1. AlAs (aluminum arsenide) in F-43m, cubic, As knock-on, bonded to 4 Al, 144-atom cell at 0 K, kicked about 3° off [-1-1-1], 3° from pointing at a bonded neighbour, on a line that passes 0.1 Å from the Al atom 2.5 Å ahead, one trajectory after a recoil of 11.9 eV: r2SCAN molecular dynamics residual Al vacancy count 1, residual As vacancy count 0.00, final count of defect atoms (interstitials + shifted atoms + antisites) 1, number of same-species replacements 0.00, distance between the initial and final positions of the primary knock-on atom (PKA) 0.2 Å
2. amorphous Al2O3 surface at a coverage of 7.2 OH per nm², C atom (in a molecule with no bond to the surface; bonded to 3 H and C; one of 3 alike) of intact adsorbed (2,4-dimethylpentadienyl)(ethylcyclopentadienyl)ruthenium, coverage 0.90 per nm²: HSE06 ΔSCF on r2SCAN+rVV10 geometries (remark: its lab check passed, but had no case like this; one small patch, and a learned potential made the glass; the surface is metastable, as it has a lower form) C 1s BE (vs. E_vac of the adsorbate-free surface, one-point calibration to experiment) 289.80 eV
3. GaN (P63mc) with Cl on 2.78% of the N sites (1.2×10²¹ cm⁻³), periodic array of neutral dopants, at the undoped r2SCAN lattice, no spin-orbit coupling: HSE06 on r2SCAN geometries (remark: not checked against measurements) VBM shift upon doping, with host-core alignment -0.096 eV, band-unfolding weight of the VBM state 94 %, fraction of the valence band edge state on chlorine 0.4 %, ΔE_C on doping (host-core aligned) -0.309 eV, Bloch character retained by the conduction band edge 97 %, CBM weight on Cl 0.8 %
4. H2(ad) → 2 H(ad) on Ir(211) (EtCp precoverage: 2.2 nm⁻²), 1.82 nm² cell: optB88-vdW//rev-vdW-DF2 (remark: not checked against measurements) reaction energy E_rxn, non-interacting separate adsorbates -1.11 eV